A Cl atom (bonded to Hf; one of 4 alike) of intact adsorbed HfCl4 on fluorinated anatase TiO2(101) surface holding 5.2 bridging and 5.2 terminal F per nm² (surface coverage 0.86 nm⁻²) was studied in r²SCAN+rVV10, where its length of the Cl–Hf bond equals 2.33 Å and its perpendicular height above the outermost heavy atom of the adsorbate-free substrate equals 2.5 Å.